First-principles data

r2SCAN gives Au1 La3 Zn2 (No. 123) a C_abs/V of a small sphere in water (400–700 nm) of 23 μm²/μm³ and a C_abs/V of a small sphere in water (700–1350 nm) of 5.2 μm²/μm³. r2SCAN gives Ca2Ag2Ge (C2/c) an imaginary part of the dielectric constant due to interband transitions at 0.5 eV of 28, an imaginary part of the dielectric constant due to interband transitions at 0.75 eV of 29, an imaginary part of the dielectric constant due to interband transitions at 1 eV of 34, an imaginary part of the dielectric constant due to interband transitions at 1.25 eV of 36, an imaginary part of the dielectric constant due to interband transitions at 1.5 eV of 32 and an imaginary part of the dielectric constant due to interband transitions at 2 eV of 21.